{"formula": "hydroxylated monoclinic ZrO2(-111), with 4.5 bridging OH per nm²", "case": "band of the Hf-O stretch of O bonded to Hf and three Zr (mixed with the Zr-O stretch of O bonded to Hf and three Zr; Hf-O stretch of OH bonded to Hf and two Zr; one mode per cell) at the reacting site after the step O-HfCl3* + H2O → O-HfCl2(OH)* + HCl (earlier: HfCl4 binds at O-H and loses Cl as HCl), 1.3 nm² cell", "xc": "rev-vdW-DF2", "remark": "the product may have lower forms", "average bond length for the stretching mode [angstrom]": 2.163}